Computed values

Calculations on Sc on Si's site in 3C-SiC (space group F-43m) (charge -1, no free-carrier scattering, 1e20 defects/cm³) with PBEsol (partly with r2SCAN force constants) + T-matrix and Boltzmann transport (remark: the same calculation in r2SCAN missed its lab check on dopants that give free carriers; the defect's scattering is probably a little low; may not be converged in the phonon mesh; from a small supercell, whose images affect the defect strongly) yield a lattice thermal conductivity at 200 K of 357 W/(m K), a lattice thermal conductivity at 400 K of 180 W/(m K) and a lattice thermal conductivity at 600 K of 124 W/(m K).
Calculations on the Mg(C) defect in cubic diamond (carbon) (1×10²⁰ cm⁻³ of defects in the -2 charge state, neglecting phonon-carrier scattering) with r2SCAN + T-matrix and Boltzmann transport (remark: this method missed its lab check on dopants that give free carriers) yield a lattice thermal conductivity at 200 K of 1290 W/(m K), a lattice thermal conductivity at 400 K of 509 W/(m K) and a lattice thermal conductivity at 600 K of 416 W/(m K).